| Crystal | Symmetry | System | Functional | Remark | Mean phonon scattering rate at 2 THz due solely to defect-induced IFC changes [ns⁻¹] | Mean phonon scattering rate at 3 THz due solely to defect-induced IFC changes [ns⁻¹] | Mean phonon scattering rate at 4 THz due solely to defect-induced IFC changes [ns⁻¹] | Mean phonon scattering rate at 6 THz due solely to defect-induced IFC changes [ns⁻¹] | Mean phonon scattering rate at 8 THz due solely to defect-induced IFC changes [ns⁻¹] | Mean phonon scattering rate at 12 THz due solely to defect-induced IFC changes [ns⁻¹] |
|---|---|---|---|---|---|---|---|---|---|---|
| 4H-SiC | P63mc | Sn on C's site, 4H polytype, hexagonal (h) C site, charge +2, no free-carrier scattering, 1e20 defects/cm³ | PBEsol (partly with r2SCAN force constants) + T-matrix and Boltzmann transport | the same calculation in r2SCAN missed its lab check on dopants that give free carriers; the defect's scattering is probably a little low; rough, as its electronic state depends on the k-points; the force constants are rough; sensitive to a small gap between the defect's levels | 2.8 | 19 | 93 | 300 | 190 | 140 |